First-principles data

compound & symmetry & theory & remark & result \\
\hline
TlInO$_4$H$_2$ & Pm, no. 6 & hybrid DFT (HSE06) & - & N$_v$*K* (electrons, HSE06) 1; effective mass m* of electrons along the axis of smallest mass from the HSE06 hybrid functional 0.24 m0; HSE06 conduction-band effective mass in the heavy-mass direction 0.27 m0; assured n-type complexity factor calculated with the HSE06 hybrid functional 1; assured electron density-of-states effective mass (HSE06) 0.24 m0 \\
Fe$_4$Ta$_3$TiSb$_4$ & P$\bar{4}$3m, no. 215 & DFT (r2SCAN) & - & V/N 17.2 Å³/atom \\
tetragonal MgF$_2$(110)/cubic CaS(100) stack, fit 2 & - & r2SCAN+rVV10 with HSE06 band edges & - & valence-band edge of MgF$_2$ above that of CaS -5.08 eV; conduction-band edge of MgF$_2$ above that of CaS 1.16 eV \\
hexagonal WC(10$\bar{1}$0)/cubic Ge(110) interface, fit 4 & - & r2SCAN+rVV10 with HSE06 band edges & this method failed a lab check: a barrier's change between two metals on one substrate & n-type Schottky barrier height 0.208 eV; p-type Schottky barrier height 0.463 eV \\
cubic SrSe(100)/antifluorite Mg$_2$Si(110) stack & - & r2SCAN+rVV10 with HSE06 band edges & - & valence-band edge of SrSe above that of Mg$_2$Si -2.31 eV; conduction-band edge of SrSe above that of Mg$_2$Si 0.0874 eV \\
cubic ScAl$_3$(100)/cubic NaBr(100) & - & r2SCAN+rVV10 & - & minimum distance across the interface d$_{min}$ 2.87 Å; dipole-induced potential shift at the interface 1.44 eV \\
Pm-3m LuPd(100) on Fm-3m KF(100) & - & r2SCAN+rVV10 & - & minimum distance across the interface d$_{min}$ 2.10 Å; dipole-induced potential shift at the interface 3.87 eV \\
rhombohedral CaPtF$_6$(01$\bar{1}$2)/α-BiNbO$_4$(010) & - & r2SCAN+rVV10 & - & separation work 0.222 J/m^2; minimum distance across the interface d$_{min}$ 3.07 Å; dipole-induced potential shift at the interface 0.105 eV \\